Relaxed structures from a DFT study of SiCl4 adsorbed on Si-terminated NiSi2(111) precovered with 5.2 CH2CHCH2 per nm²

They can include metastable forms and reference structures, such as a clean host or a free molecule. Learned potentials proposed many of the starting structures, and made any amorphous part.

A slab (C18Cl4H30Ni36Si73), relaxed in rev-vdW-DF2 with the first 54 atoms held:
161
Lattice="11.5344 0 0 -5.7672 9.9891 0 0 0 32.5" pbc="T T F"
Si 0 2.22 6
Si 3.845 2.22 6
Si 7.69 2.22 6
Si -1.922 5.55 6
Si 1.922 5.55 6
Si 5.767 5.55 6
Si -3.845 8.879 6
Si 0 8.879 6
Si 3.845 8.879 6
Ni 1.922 1.11 6.785
Ni 5.767 1.11 6.785
Ni 9.612 1.11 6.785
Ni 0 4.44 6.785
Ni 3.845 4.44 6.785
Ni 7.69 4.44 6.785
Ni -1.922 7.769 6.785
Ni 1.922 7.769 6.785
Ni 5.767 7.769 6.785
Si 0 0 7.57
Si 3.845 0 7.57
Si 7.69 0 7.57
Si -1.922 3.33 7.57
Si 1.922 3.33 7.57
Si 5.767 3.33 7.57
Si -3.845 6.659 7.57
Si 0 6.659 7.57
Si 3.845 6.659 7.57
Si 1.922 1.11 9.139
Si 5.767 1.11 9.139
Si 9.612 1.11 9.139
Si 0 4.44 9.139
Si 3.845 4.44 9.139
Si 7.69 4.44 9.139
Si -1.922 7.769 9.139
Si 1.922 7.769 9.139
Si 5.767 7.769 9.139
Ni 0 0 9.924
Ni 3.845 0 9.924
Ni 7.69 0 9.924
Ni -1.922 3.33 9.924
Ni 1.922 3.33 9.924
Ni 5.767 3.33 9.924
Ni -3.845 6.659 9.924
Ni 0 6.659 9.924
Ni 3.845 6.659 9.924
Si 0 2.22 10.709
Si 3.845 2.22 10.709
Si 7.69 2.22 10.709
Si -1.922 5.55 10.709
Si 1.922 5.55 10.709
Si 5.767 5.55 10.709
Si -3.845 8.879 10.709
Si 0 8.879 10.709
Si 3.845 8.879 10.709
Si 1.942 3.314 12.282
Si 5.778 3.326 12.294
Si 9.615 3.313 12.274
Si 0.012 6.645 12.287
Si 3.872 6.637 12.3
Si -3.846 6.661 12.295
Si -5.72 9.963 12.29
Si -1.903 9.971 12.303
Si 1.974 9.953 12.295
Ni 0.011 2.208 12.987
Ni 3.846 2.218 13.046
Ni 7.7 2.19 13.008
Ni -1.929 5.541 13.01
Ni 0.038 8.844 13.046
Ni 1.927 5.527 13.066
Ni 5.786 5.542 13.059
Ni 3.924 8.849 13.055
Ni -3.81 8.864 13.071
Si 5.767 1.088 13.737
Si 1.908 1.096 13.844
Si 9.648 1.089 13.826
Si -0.017 4.417 13.765
Si 7.716 4.418 13.826
Si -1.908 7.739 13.829
Si 1.99 7.771 13.785
Si 3.873 4.427 13.851
Si 5.833 7.745 13.943
Si 7.675 2.15 15.364
Si 0.011 2.268 15.37
Si 3.821 2.179 15.505
Si -1.867 5.502 15.452
Si 5.844 5.479 15.515
Si 2.015 5.58 15.486
Si 0.074 8.85 15.498
Si 4.049 8.905 15.543
Si -3.803 8.857 15.602
Ni 5.744 1.065 15.972
Ni 0.123 4.492 15.991
Ni 2.063 7.83 16.02
Ni 1.883 1.096 16.092
Ni 9.633 1.155 16.085
Ni 7.77 4.332 16.085
Ni 3.895 4.401 16.124
Ni -1.826 7.74 16.065
Ni 5.9 7.631 16.26
Si 7.724 0.035 16.868
Si 1.953 3.311 16.92
Si 5.816 3.251 16.867
Si 3.874 6.628 16.883
Si 0.157 6.699 16.892
Si -1.915 9.982 16.934
Si -3.649 6.502 16.982
Si -0.062 0.897 17.512
Si 8.894 2.845 17.547
H -0.677 4.25 17.824
C 5.502 7.963 18.317
C -1.103 3.456 18.49
C 7.521 0.59 18.697
C -0.009 2.416 18.748
C 6.211 2.81 18.682
C 4.263 7.139 18.666
C 5.501 9.418 18.74
C 7.589 2.126 18.812
C 1.393 3.049 18.75
H 1.487 5.868 18.786
H -2.107 6.258 18.808
C 0.545 6.443 18.774
H 6.36 7.465 18.757
H -3.311 9.642 18.822
C -3.181 6.495 18.885
C -2.21 9.739 18.852
H 6.581 0.208 19.118
H 5.42 2.159 19.074
H 3.449 7.719 19.12
H -1.816 8.743 19.087
H 2.12 2.352 19.187
H -0.229 5.757 19.159
H -3.255 7.532 19.235
H 8.338 0.123 19.271
H 6.169 3.749 19.252
H 1.44 3.979 19.338
H 4.501 6.274 19.306
H 4.556 9.672 19.258
H -1.4 3.979 19.418
H -0.035 8.438 19.525
H -5.238 9.588 19.496
H -0.197 1.961 19.74
C 0.653 7.61 19.694
H 3.67 1.745 19.811
H 7.995 2.362 19.817
H 7.967 4.528 19.767
C 3.926 0.691 19.944
C 7.717 5.586 19.869
C 1.494 7.692 20.731
C 6.917 5.954 20.88
H 2.201 6.892 20.963
H 6.646 7 21.05
C 4.489 0.334 21.106
H -1.017 9.286 21.331
H 1.501 8.566 21.386
H 6.511 5.219 21.577
H 4.697 1.076 21.879
Cl 3.164 4.055 21.854
Cl -0.13 4.55 22.049
Cl 1.107 1.475 22.338
Si 1.43 3.443 22.744
Cl 1.598 3.7 24.756

A slab (C18Cl4H30Ni36Si73), relaxed in rev-vdW-DF2 with the first 54 atoms held:
161
Lattice="11.5344 0 0 -5.7672 9.9891 0 0 0 32.5" pbc="T T F"
Si 0 2.22 6
Si 3.845 2.22 6
Si 7.69 2.22 6
Si -1.922 5.55 6
Si 1.922 5.55 6
Si 5.767 5.55 6
Si -3.845 8.879 6
Si 0 8.879 6
Si 3.845 8.879 6
Ni 1.922 1.11 6.785
Ni 5.767 1.11 6.785
Ni 9.612 1.11 6.785
Ni 0 4.44 6.785
Ni 3.845 4.44 6.785
Ni 7.69 4.44 6.785
Ni -1.922 7.769 6.785
Ni 1.922 7.769 6.785
Ni 5.767 7.769 6.785
Si 0 0 7.57
Si 3.845 0 7.57
Si 7.69 0 7.57
Si -1.922 3.33 7.57
Si 1.922 3.33 7.57
Si 5.767 3.33 7.57
Si -3.845 6.659 7.57
Si 0 6.659 7.57
Si 3.845 6.659 7.57
Si 1.922 1.11 9.139
Si 5.767 1.11 9.139
Si 9.612 1.11 9.139
Si 0 4.44 9.139
Si 3.845 4.44 9.139
Si 7.69 4.44 9.139
Si -1.922 7.769 9.139
Si 1.922 7.769 9.139
Si 5.767 7.769 9.139
Ni 0 0 9.924
Ni 3.845 0 9.924
Ni 7.69 0 9.924
Ni -1.922 3.33 9.924
Ni 1.922 3.33 9.924
Ni 5.767 3.33 9.924
Ni -3.845 6.659 9.924
Ni 0 6.659 9.924
Ni 3.845 6.659 9.924
Si 0 2.22 10.709
Si 3.845 2.22 10.709
Si 7.69 2.22 10.709
Si -1.922 5.55 10.709
Si 1.922 5.55 10.709
Si 5.767 5.55 10.709
Si -3.845 8.879 10.709
Si 0 8.879 10.709
Si 3.845 8.879 10.709
Si 7.722 0.004 12.296
Si -1.899 3.337 12.293
Si 1.958 3.308 12.274
Si 5.797 3.331 12.299
Si -3.838 6.656 12.323
Si 0.01 6.663 12.281
Si 3.895 6.655 12.286
Si -5.707 9.965 12.303
Si -1.908 9.961 12.302
Ni 0.038 2.203 13.01
Ni 3.873 2.191 13.012
Ni 1.952 5.542 12.981
Ni -1.902 5.562 13.024
Ni 0.025 8.877 13.024
Ni 3.902 8.865 13.034
Ni 7.719 2.233 13.052
Ni 5.776 5.546 13.103
Ni -3.815 8.856 13.114
Si 9.649 1.095 13.748
Si 0.027 4.443 13.747
Si 1.956 7.752 13.716
Si 5.788 1.105 13.808
Si 3.848 4.401 13.771
Si 1.969 1.106 13.857
Si 7.729 4.459 13.852
Si -1.879 7.758 13.879
Si 5.799 7.767 13.955
Si 0.066 2.223 15.395
Si 2.032 5.533 15.36
Si 3.937 2.227 15.503
Si 7.74 2.222 15.505
Si -1.834 5.553 15.51
Si 0.074 8.853 15.484
Si 3.948 8.913 15.508
Si 5.909 5.644 15.639
Si -3.741 8.929 15.625
Ni 2.022 7.81 15.919
Ni 5.845 1.062 16.048
Ni 9.681 1.146 15.978
Ni 0.107 4.438 15.978
Ni 4.047 4.46 15.989
Ni 1.998 1.218 16.122
Ni 7.794 4.449 16.111
Ni -1.8 7.743 16.147
Ni 5.838 7.851 16.256
Si -1.801 3.333 16.869
Si 5.89 3.296 16.928
Si 0.234 6.595 16.913
Si 2.01 9.964 16.851
Si 3.94 0.021 16.979
Si 0.057 0.154 16.998
Si 3.633 6.539 17.013
Si -3.723 6.686 17.055
Si 1.349 3.152 17.49
H 3.585 3.888 18.321
C 2.567 4.222 18.562
C 2.538 5.774 18.555
C 1.111 6.372 18.634
C -1.291 3.146 18.706
C 7.939 0.032 18.771
C -0.007 0.895 18.786
C 0.073 2.432 18.807
C 5.757 2.906 18.825
H 3.939 8.668 18.845
H 4.801 2.358 18.888
H -3.163 9.36 18.861
C -2.236 9.964 18.872
H 8.311 1.057 18.95
H 6.545 2.165 19.02
C -3.642 6.588 18.989
H -1.216 4.176 19.1
H 1.153 7.362 19.11
H 3.24 0.987 19.204
H 7.877 5.502 19.188
H 1.167 9.974 19.221
H 0.861 0.469 19.314
H 10.639 0.54 19.328
H 9.464 2.641 19.305
H 0.481 5.727 19.277
H -2.658 6.968 19.304
H 5.77 7.016 19.389
C 3.093 9.04 19.434
H 3.073 6.111 19.463
H -0.896 8.349 19.542
H 2.376 3.873 19.598
H 5.113 4.818 19.741
C 6.785 7.255 19.73
H 0.521 2.71 19.781
C -1.262 9.35 19.809
C 5.809 3.979 19.854
C 2.956 8.606 20.692
C -4.598 8.108 20.752
C 6.636 3.966 20.906
C -0.834 9.913 20.946
H 7.346 3.148 21.062
H 3.665 7.901 21.131
H -3.609 8.387 21.127
H 6.074 8.561 21.244
H 4.603 0.921 21.252
H 2.132 8.939 21.329
H 6.643 4.778 21.635
H -0.139 9.397 21.611
Cl -1.562 5.599 21.791
Cl -1.214 2.318 22.289
Cl 1.456 4.308 22.308
Si -0.52 4.166 22.795
Cl -0.744 4.444 24.798

A slab (C18Cl4H30Ni36Si73), relaxed in rev-vdW-DF2 with the first 54 atoms held:
161
Lattice="11.5344 0 0 -5.7672 9.9891 0 0 0 32.5" pbc="T T F"
Si 0 2.22 6
Si 3.845 2.22 6
Si 7.69 2.22 6
Si -1.922 5.55 6
Si 1.922 5.55 6
Si 5.767 5.55 6
Si -3.845 8.879 6
Si 0 8.879 6
Si 3.845 8.879 6
Ni 1.922 1.11 6.785
Ni 5.767 1.11 6.785
Ni 9.612 1.11 6.785
Ni 0 4.44 6.785
Ni 3.845 4.44 6.785
Ni 7.69 4.44 6.785
Ni -1.922 7.769 6.785
Ni 1.922 7.769 6.785
Ni 5.767 7.769 6.785
Si 0 0 7.57
Si 3.845 0 7.57
Si 7.69 0 7.57
Si -1.922 3.33 7.57
Si 1.922 3.33 7.57
Si 5.767 3.33 7.57
Si -3.845 6.659 7.57
Si 0 6.659 7.57
Si 3.845 6.659 7.57
Si 1.922 1.11 9.139
Si 5.767 1.11 9.139
Si 9.612 1.11 9.139
Si 0 4.44 9.139
Si 3.845 4.44 9.139
Si 7.69 4.44 9.139
Si -1.922 7.769 9.139
Si 1.922 7.769 9.139
Si 5.767 7.769 9.139
Ni 0 0 9.924
Ni 3.845 0 9.924
Ni 7.69 0 9.924
Ni -1.922 3.33 9.924
Ni 1.922 3.33 9.924
Ni 5.767 3.33 9.924
Ni -3.845 6.659 9.924
Ni 0 6.659 9.924
Ni 3.845 6.659 9.924
Si 0 2.22 10.709
Si 3.845 2.22 10.709
Si 7.69 2.22 10.709
Si -1.922 5.55 10.709
Si 1.922 5.55 10.709
Si 5.767 5.55 10.709
Si -3.845 8.879 10.709
Si 0 8.879 10.709
Si 3.845 8.879 10.709
Si -1.904 3.318 12.284
Si 1.962 3.311 12.286
Si 5.786 3.333 12.298
Si 3.867 6.649 12.288
Si -3.833 6.68 12.29
Si 0.023 6.656 12.283
Si -5.723 9.966 12.299
Si -1.875 9.988 12.296
Si 1.967 9.965 12.298
Ni 0.03 2.209 13.019
Ni 3.884 2.219 13.05
Ni 7.712 2.2 13.04
Ni 1.941 5.526 13.003
Ni -1.921 5.553 13.002
Ni 5.781 5.57 13.046
Ni 0.044 8.866 13.024
Ni 3.904 8.85 13.074
Ni -3.78 8.888 13.068
Si 7.684 4.435 13.736
Si 1.956 1.119 13.818
Si 5.791 1.075 13.815
Si 9.644 1.086 13.792
Si 0.016 4.441 13.771
Si 3.857 4.45 13.843
Si 1.951 7.746 13.818
Si -1.854 7.767 13.863
Si 5.84 7.763 13.904
Si 0.047 2.273 15.442
Si -1.942 5.498 15.362
Si 1.912 5.55 15.43
Si 3.915 2.23 15.512
Si 7.686 2.17 15.491
Si -3.664 8.909 15.507
Si 3.993 8.869 15.53
Si 5.752 5.604 15.552
Si 0.135 8.78 15.552
Ni 9.657 1.148 16.03
Ni 7.661 4.388 15.956
Ni -0.03 4.472 16.017
Ni 5.795 1.034 16.052
Ni 1.967 1.168 16.072
Ni 3.872 4.452 16.092
Ni -1.764 7.668 16.138
Ni 2.119 7.743 16.053
Ni 5.993 7.829 16.206
Si -1.931 3.35 16.841
Si 0.04 0.111 16.852
Si 5.769 3.32 16.918
Si 1.911 3.414 16.912
Si -3.709 6.551 16.855
Si 2.007 9.958 16.914
Si -1.85 9.941 16.954
Si 3.275 6.244 17.498
Si -0.617 6.115 17.616
C 5.671 7.989 18.27
C 5.541 9.464 18.617
C -2.094 3.861 18.682
C 1.794 3.981 18.744
C -3.337 6.126 18.683
C 4.559 7.056 18.689
H 6.605 7.648 18.711
H 4.973 2.063 18.789
C 5.724 2.871 18.81
C -2.004 5.386 18.81
C 2.046 5.505 18.835
H -3.313 9.366 18.763
C 2.027 9.809 18.84
C -2.363 9.927 18.831
C 0.791 6.39 18.915
H 1.088 7.448 18.887
H 6.686 2.39 19.042
H 2.543 8.845 18.988
H 4.56 9.735 19.011
H 3.14 0.966 19.133
H 8.506 3.471 19.112
H 7.363 5.566 19.138
H 5.018 6.162 19.146
H 9.294 1.407 19.179
H -1.261 3.383 19.23
H 0.815 3.694 19.167
H -3.247 7.079 19.232
H 0.992 9.658 19.184
H 2.56 3.429 19.314
H -5.234 9.815 19.328
H 3.947 7.516 19.493
H -1.218 8.23 19.629
C 8.483 0.86 19.668
H 4.343 4.265 19.797
H -1.618 5.604 19.824
H 2.604 5.679 19.777
C -1.48 9.276 19.83
C 5.351 3.847 19.866
H 0.291 6.238 19.892
C 8.214 1.131 20.949
C 6.116 4.21 20.904
C -1.017 9.854 20.945
H 7.125 3.814 21.041
H 4.525 0.906 21.193
H 7.414 0.626 21.494
Cl 1.132 1.512 21.511
H 8.792 1.879 21.497
H -0.393 9.3 21.649
H 5.754 4.918 21.652
Cl -4.691 8.155 21.701
Si -4.78 9.892 22.76
Cl 4.974 9.979 23.745
Cl -3.251 9.95 24.103

A slab (C18Cl4H30Ni36Si73), relaxed in rev-vdW-DF2 with the first 54 atoms held:
161
Lattice="11.5344 0 0 -5.7672 9.9891 0 0 0 32.5" pbc="T T F"
Si 0 2.22 6
Si 3.845 2.22 6
Si 7.69 2.22 6
Si -1.922 5.55 6
Si 1.922 5.55 6
Si 5.767 5.55 6
Si -3.845 8.879 6
Si 0 8.879 6
Si 3.845 8.879 6
Ni 1.922 1.11 6.785
Ni 5.767 1.11 6.785
Ni 9.612 1.11 6.785
Ni 0 4.44 6.785
Ni 3.845 4.44 6.785
Ni 7.69 4.44 6.785
Ni -1.922 7.769 6.785
Ni 1.922 7.769 6.785
Ni 5.767 7.769 6.785
Si 0 0 7.57
Si 3.845 0 7.57
Si 7.69 0 7.57
Si -1.922 3.33 7.57
Si 1.922 3.33 7.57
Si 5.767 3.33 7.57
Si -3.845 6.659 7.57
Si 0 6.659 7.57
Si 3.845 6.659 7.57
Si 1.922 1.11 9.139
Si 5.767 1.11 9.139
Si 9.612 1.11 9.139
Si 0 4.44 9.139
Si 3.845 4.44 9.139
Si 7.69 4.44 9.139
Si -1.922 7.769 9.139
Si 1.922 7.769 9.139
Si 5.767 7.769 9.139
Ni 0 0 9.924
Ni 3.845 0 9.924
Ni 7.69 0 9.924
Ni -1.922 3.33 9.924
Ni 1.922 3.33 9.924
Ni 5.767 3.33 9.924
Ni -3.845 6.659 9.924
Ni 0 6.659 9.924
Ni 3.845 6.659 9.924
Si 0 2.22 10.709
Si 3.845 2.22 10.709
Si 7.69 2.22 10.709
Si -1.922 5.55 10.709
Si 1.922 5.55 10.709
Si 5.767 5.55 10.709
Si -3.845 8.879 10.709
Si 0 8.879 10.709
Si 3.845 8.879 10.709
Si 7.723 0.005 12.296
Si -1.898 3.337 12.294
Si 1.958 3.308 12.274
Si 5.798 3.331 12.299
Si -3.837 6.656 12.323
Si 0.011 6.664 12.281
Si 3.896 6.655 12.286
Si -5.707 9.965 12.303
Si -1.908 9.961 12.302
Ni 0.038 2.203 13.01
Ni 3.873 2.191 13.012
Ni 1.951 5.541 12.981
Ni -1.901 5.562 13.025
Ni 0.026 8.878 13.023
Ni 3.903 8.865 13.035
Ni 7.72 2.234 13.053
Ni 5.777 5.546 13.104
Ni -3.814 8.857 13.114
Si 9.65 1.095 13.749
Si 0.028 4.443 13.75
Si 1.956 7.751 13.713
Si 5.789 1.107 13.807
Si 3.849 4.401 13.77
Si 1.969 1.106 13.857
Si 7.73 4.46 13.854
Si -1.878 7.759 13.879
Si 5.801 7.767 13.955
Si 0.066 2.224 15.396
Si 2.033 5.532 15.359
Si 3.937 2.227 15.503
Si 7.743 2.225 15.505
Si -1.831 5.555 15.512
Si 0.078 8.855 15.482
Si 3.951 8.915 15.507
Si 5.911 5.645 15.64
Si -3.739 8.93 15.625
Ni 2.025 7.81 15.915
Ni 5.848 1.065 16.046
Ni 9.682 1.147 15.98
Ni 0.107 4.437 15.981
Ni 4.049 4.459 15.988
Ni 1.997 1.219 16.122
Ni 7.798 4.452 16.114
Ni -1.796 7.747 16.146
Ni 5.84 7.852 16.257
Si 2.011 9.963 16.848
Si -1.8 3.333 16.878
Si 5.893 3.298 16.926
Si 0.237 6.597 16.909
Si 3.943 0.023 16.978
Si 0.058 0.155 17
Si 3.636 6.539 17.009
Si -3.719 6.689 17.054
Si 1.347 3.15 17.496
H 3.588 3.886 18.322
C 2.54 5.773 18.55
C 2.57 4.222 18.561
C 1.112 6.367 18.628
C -1.29 3.143 18.718
C 7.937 0.024 18.768
C -0.005 0.892 18.79
C 0.075 2.429 18.818
C 5.768 2.911 18.824
H 3.943 8.668 18.846
H 4.811 2.365 18.894
H -3.155 9.366 18.866
C -2.24 9.987 18.87
H 8.31 1.049 18.95
H 6.555 2.168 19.014
C -3.624 6.603 18.988
H -1.214 4.171 19.113
H 1.15 7.355 19.113
H 3.216 1.011 19.178
H 7.912 5.519 19.192
H 1.165 9.967 19.215
H 0.863 0.463 19.315
H 10.642 0.534 19.331
H 9.466 2.636 19.317
H 0.482 5.715 19.262
H -2.644 7.002 19.293
H 5.784 7.012 19.392
C 3.089 9.031 19.43
H 3.075 6.114 19.456
H 2.378 3.875 19.598
H -0.88 8.411 19.592
H 5.128 4.821 19.744
C 6.798 7.259 19.732
H 0.519 2.707 19.796
C 5.83 3.986 19.849
C -1.259 9.415 19.826
C 2.942 8.586 20.683
C -4.591 8.11 20.756
C 4.929 0.034 20.942
C 6.673 3.982 20.888
H 7.389 3.167 21.036
H 3.65 7.881 21.125
H -3.604 8.395 21.131
H 4.583 1.036 21.214
H 6.077 8.554 21.25
H 2.11 8.909 21.314
H 6.687 4.796 21.615
H -0.136 9.542 21.624
Cl -1.372 5.779 21.7
Cl 1.848 5.033 22.154
Si 0.136 5.661 23.063
Cl 0.454 7.499 23.884
Cl -0.377 4.34 24.523

A slab (C18Cl4H30Ni36Si73), relaxed in rev-vdW-DF2 with the first 54 atoms held:
161
Lattice="11.5344 0 0 -5.7672 9.9891 0 0 0 32.5" pbc="T T F"
Si 0 2.22 6
Si 3.845 2.22 6
Si 7.69 2.22 6
Si -1.922 5.55 6
Si 1.922 5.55 6
Si 5.767 5.55 6
Si -3.845 8.879 6
Si 0 8.879 6
Si 3.845 8.879 6
Ni 1.922 1.11 6.785
Ni 5.767 1.11 6.785
Ni 9.612 1.11 6.785
Ni 0 4.44 6.785
Ni 3.845 4.44 6.785
Ni 7.69 4.44 6.785
Ni -1.922 7.769 6.785
Ni 1.922 7.769 6.785
Ni 5.767 7.769 6.785
Si 0 0 7.57
Si 3.845 0 7.57
Si 7.69 0 7.57
Si -1.922 3.33 7.57
Si 1.922 3.33 7.57
Si 5.767 3.33 7.57
Si -3.845 6.659 7.57
Si 0 6.659 7.57
Si 3.845 6.659 7.57
Si 1.922 1.11 9.139
Si 5.767 1.11 9.139
Si 9.612 1.11 9.139
Si 0 4.44 9.139
Si 3.845 4.44 9.139
Si 7.69 4.44 9.139
Si -1.922 7.769 9.139
Si 1.922 7.769 9.139
Si 5.767 7.769 9.139
Ni 0 0 9.924
Ni 3.845 0 9.924
Ni 7.69 0 9.924
Ni -1.922 3.33 9.924
Ni 1.922 3.33 9.924
Ni 5.767 3.33 9.924
Ni -3.845 6.659 9.924
Ni 0 6.659 9.924
Ni 3.845 6.659 9.924
Si 0 2.22 10.709
Si 3.845 2.22 10.709
Si 7.69 2.22 10.709
Si -1.922 5.55 10.709
Si 1.922 5.55 10.709
Si 5.767 5.55 10.709
Si -3.845 8.879 10.709
Si 0 8.879 10.709
Si 3.845 8.879 10.709
Si -1.911 3.314 12.274
Si 1.946 3.316 12.283
Si 5.784 3.328 12.293
Si 0.013 6.643 12.287
Si 3.875 6.638 12.301
Si -3.843 6.66 12.293
Si -5.722 9.967 12.291
Si -1.909 9.975 12.301
Si 1.972 9.956 12.292
Ni 0.021 2.21 12.991
Ni 3.851 2.221 13.05
Ni 7.711 2.193 13.008
Ni -1.927 5.537 13.013
Ni 0.032 8.848 13.041
Ni 1.932 5.527 13.07
Ni 5.793 5.541 13.056
Ni -3.816 8.864 13.07
Ni 3.919 8.853 13.056
Si 5.776 1.092 13.718
Si 1.915 1.098 13.849
Si 9.659 1.094 13.831
Si -0.013 4.42 13.775
Si 7.72 4.418 13.838
Si -1.911 7.739 13.814
Si 1.984 7.772 13.777
Si 3.879 4.434 13.859
Si 5.825 7.745 13.936
Si 7.702 2.157 15.368
Si 0.028 2.28 15.376
Si 3.846 2.202 15.498
Si -1.868 5.5 15.463
Si 5.859 5.483 15.51
Si 2.012 5.586 15.495
Si 0.042 8.857 15.49
Si 4.024 8.914 15.531
Si -3.832 8.866 15.597
Ni 5.771 1.077 15.945
Ni 0.124 4.512 16.006
Ni -1.856 7.739 16.044
Ni 2.028 7.834 16.008
Ni 1.904 1.11 16.102
Ni 9.66 1.165 16.092
Ni 7.774 4.327 16.104
Ni 3.916 4.419 16.138
Ni 5.867 7.638 16.25
Si 3.839 0.017 16.876
Si 7.732 0.036 16.851
Si 5.829 3.246 16.891
Si 1.971 3.334 16.913
Si 3.852 6.64 16.871
Si 0.119 6.736 16.939
Si -3.667 6.514 16.961
Si -0.028 0.917 17.528
Si 8.896 2.847 17.575
H -0.688 4.232 17.814
C 5.442 7.985 18.289
C -1.084 3.444 18.507
C 4.108 7.322 18.623
C 7.669 0.544 18.706
C 6.197 2.684 18.69
C 1.432 3.117 18.743
H 6.213 7.368 18.734
C 5.641 9.416 18.738
C 7.61 2.078 18.826
C 0.045 2.437 18.765
H 1.588 6.229 18.844
H -2.07 8.644 18.8
C -1.701 9.678 18.765
C -3.307 6.508 18.875
C 0.509 6.462 18.853
H 3.31 8.033 18.874
H -0.616 9.601 18.917
H 5.409 1.988 19.009
H -2.233 6.269 18.955
H 8.614 0.18 19.144
H -0.016 5.518 19.058
H 2.207 2.484 19.201
H -3.418 7.562 19.188
H 6.865 0.041 19.261
H 6.109 3.573 19.33
H 1.445 4.074 19.285
H -4.941 9.487 19.295
H -1.389 3.982 19.424
H 4.182 6.569 19.423
H 4.854 9.707 19.464
H 6.359 5.605 19.662
H 2.34 0.543 19.832
H -0.116 1.987 19.766
H 8 2.36 19.824
C 7.443 5.654 19.817
C 3.429 0.443 19.874
C 0.19 7.383 19.975
H -0.871 7.548 20.183
H 2.155 7.795 20.689
C 1.079 7.936 20.811
C 4.065 0.927 20.948
C 7.963 4.995 20.858
H 5.15 0.847 21.06
H -2.503 5.033 21.085
Cl 3.584 4.68 21.42
H 7.335 4.409 21.533
H 0.752 8.544 21.656
H 3.522 1.42 21.755
Cl 0.37 4.137 22.119
Si 2.199 4.556 22.91
Cl 2.131 6.309 23.937
Cl 2.728 3.054 24.183

A slab (C18Cl4H30Ni36Si73), relaxed in rev-vdW-DF2 with the first 54 atoms held:
161
Lattice="11.5344 0 0 -5.7672 9.9891 0 0 0 32.5" pbc="T T F"
Si 0 2.22 6
Si 3.845 2.22 6
Si 7.69 2.22 6
Si -1.922 5.55 6
Si 1.922 5.55 6
Si 5.767 5.55 6
Si -3.845 8.879 6
Si 0 8.879 6
Si 3.845 8.879 6
Ni 1.922 1.11 6.785
Ni 5.767 1.11 6.785
Ni 9.612 1.11 6.785
Ni 0 4.44 6.785
Ni 3.845 4.44 6.785
Ni 7.69 4.44 6.785
Ni -1.922 7.769 6.785
Ni 1.922 7.769 6.785
Ni 5.767 7.769 6.785
Si 0 0 7.57
Si 3.845 0 7.57
Si 7.69 0 7.57
Si -1.922 3.33 7.57
Si 1.922 3.33 7.57
Si 5.767 3.33 7.57
Si -3.845 6.659 7.57
Si 0 6.659 7.57
Si 3.845 6.659 7.57
Si 1.922 1.11 9.139
Si 5.767 1.11 9.139
Si 9.612 1.11 9.139
Si 0 4.44 9.139
Si 3.845 4.44 9.139
Si 7.69 4.44 9.139
Si -1.922 7.769 9.139
Si 1.922 7.769 9.139
Si 5.767 7.769 9.139
Ni 0 0 9.924
Ni 3.845 0 9.924
Ni 7.69 0 9.924
Ni -1.922 3.33 9.924
Ni 1.922 3.33 9.924
Ni 5.767 3.33 9.924
Ni -3.845 6.659 9.924
Ni 0 6.659 9.924
Ni 3.845 6.659 9.924
Si 0 2.22 10.709
Si 3.845 2.22 10.709
Si 7.69 2.22 10.709
Si -1.922 5.55 10.709
Si 1.922 5.55 10.709
Si 5.767 5.55 10.709
Si -3.845 8.879 10.709
Si 0 8.879 10.709
Si 3.845 8.879 10.709
Si 7.722 0.004 12.296
Si -1.899 3.337 12.294
Si 1.958 3.308 12.274
Si 5.798 3.331 12.299
Si -3.838 6.656 12.323
Si 0.01 6.663 12.281
Si 3.895 6.655 12.286
Si -5.707 9.965 12.303
Si -1.908 9.961 12.302
Ni 0.039 2.203 13.01
Ni 3.873 2.191 13.012
Ni 1.951 5.541 12.981
Ni -1.902 5.562 13.024
Ni 0.025 8.876 13.024
Ni 3.903 8.864 13.035
Ni 7.72 2.233 13.052
Ni 5.776 5.546 13.103
Ni -3.814 8.857 13.115
Si 9.65 1.095 13.748
Si 0.027 4.444 13.749
Si 1.956 7.75 13.712
Si 5.789 1.105 13.807
Si 3.849 4.401 13.771
Si 1.97 1.107 13.859
Si 7.729 4.459 13.853
Si -1.88 7.759 13.88
Si 5.801 7.766 13.956
Si 0.067 2.225 15.396
Si 2.032 5.531 15.36
Si 3.939 2.227 15.505
Si 7.741 2.222 15.504
Si -1.837 5.553 15.51
Si 0.075 8.85 15.484
Si 3.952 8.913 15.508
Si 5.91 5.645 15.641
Si -3.74 8.931 15.627
Ni 2.025 7.808 15.914
Ni 5.846 1.06 16.046
Ni 9.684 1.146 15.977
Ni 0.104 4.441 15.98
Ni 4.048 4.458 15.989
Ni 2 1.22 16.124
Ni 7.793 4.448 16.113
Ni -1.8 7.744 16.149
Ni 5.841 7.851 16.259
Si 2.012 9.963 16.845
Si -1.804 3.332 16.872
Si 5.889 3.294 16.927
Si 0.234 6.597 16.91
Si 3.942 0.02 16.981
Si 0.059 0.154 16.999
Si 3.636 6.536 17.009
Si -3.72 6.686 17.062
Si 1.348 3.158 17.493
H 3.576 3.888 18.369
C 2.555 4.233 18.576
C 2.538 5.783 18.553
C 1.114 6.388 18.63
C -1.295 3.142 18.709
C 7.947 0.022 18.763
C 0 0.897 18.786
C 0.071 2.433 18.805
C 5.756 2.895 18.823
H 3.957 8.67 18.813
H 8.307 1.05 18.948
H 4.786 2.373 18.889
H -3.158 9.369 18.872
C -2.23 9.971 18.877
H 6.524 2.131 19.007
C -3.642 6.576 18.998
H -1.221 4.171 19.106
H 1.162 7.383 19.097
H 3.252 0.998 19.202
H 7.851 5.49 19.186
H 1.178 9.949 19.216
H 0.874 0.476 19.309
H 10.652 0.536 19.334
H 9.463 2.631 19.308
H 0.484 5.751 19.282
H -2.65 6.929 19.324
H 5.778 7.047 19.388
C 3.115 9.037 19.414
H 3.077 6.123 19.458
H 2.334 3.9 19.612
H -0.92 8.342 19.565
C 6.796 7.261 19.738
H 0.513 2.713 19.779
H 5.159 4.81 19.76
C -1.253 9.359 19.812
C 5.844 3.959 19.857
C 3 8.601 20.674
C -4.575 8.102 20.768
C 6.689 3.928 20.894
C -0.782 9.942 20.922
H 7.387 3.096 21.033
H 3.724 7.904 21.102
H 4.692 0.967 21.207
H -3.582 8.353 21.151
H 6.104 8.57 21.258
H 2.184 8.926 21.324
H 6.721 4.734 21.629
H -0.085 9.424 21.583
Cl -0.242 4.477 22.055
Cl 1.843 1.879 22.166
Cl 3.032 4.979 22.363
Si 1.484 3.758 22.871
Cl 1.299 3.695 24.896
